First-principles data

Formula & Symmetry & Case & Functional & Remark & Result \\
\hline
YScF$_{6}$ & Fm$\bar{3}$m & - & GGA-PBEsol & - & lowest zone-center optical phonon frequency (negative if imaginary) 30.87 1/cm; mean electronic dielectric constant ε$_{∞}$ 2.101; polarization-averaged long-wavelength refractive index 1.450; signed birefringence (n$_{ε}$ − n$_{ω}$) 0.000 \\
CoNi5 & Cmmm & on the lattice of CoCu5 & r2SCAN meta-GGA & - & lowest zone-center optical phonon frequency (negative if imaginary) 157.0 1/cm \\
Ba$_{2}$CuZn & R3m & P = 4.5 GPa & SevenNet-l3i5 (machine-learned potential) & doubtful: it relaxed to a cell whose proportions differ from the given one's by over 8% & lowest zone-center optical phonon frequency (negative if imaginary) 62.48 1/cm \\
platinum diselenide & R$\bar{3}$m & P = 0.5 GPa & HSE06+D3(BJ) & - & lowest zone-center optical phonon frequency (negative if imaginary) 192.6 1/cm \\
Zr$_{2}$InN & P6$_{3}$/mmc & - & PET-OMat-S (machine-learned potential) & - & lowest zone-center optical phonon frequency (negative if imaginary) 58.96 1/cm \\
TiAl3-type Pd$_{3}$In & - & +2% biaxial strain parallel to (110), zero out-of-plane strain & HSE06 hybrid DFT & - & lowest zone-center optical phonon frequency (negative if imaginary) 118.5 1/cm \\
CrSnO2 & P63/mmc & +0.75% biaxial strain in the (11-20) plane & PET-OMat-S (machine-learned potential) & - & lowest zone-center optical phonon frequency (negative if imaginary) 39.48 1/cm \\
Y3CoZn2 & P4/mmm & - & HSE06 hybrid DFT & - & lowest zone-center optical phonon frequency (negative if imaginary) 82.74 1/cm \\
CsMgBeCl$_{5}$ & P1 & - & r2SCAN meta-GGA & - & lowest zone-center optical phonon frequency (negative if imaginary) 40.95 1/cm \\
MnPtCu2 & I4/mmm & - & SevenNet-0 (machine-learned potential) & - & lowest zone-center optical phonon frequency (negative if imaginary) 92.54 1/cm \\
La$_{2}$PtZnN & P4/mmm & - & PET-OMat-S (machine-learned potential) & - & lowest zone-center optical phonon frequency (negative if imaginary) -29.76 1/cm \\
RbNbO3 & P4mm & - & r2SCAN meta-GGA & - & lowest zone-center optical phonon frequency (negative if imaginary) 113.7 1/cm; mean electronic dielectric constant ε$_{∞}$ 3.890; polarization-averaged long-wavelength refractive index 1.972; signed birefringence (n$_{ε}$ − n$_{ω}$) -0.305 \\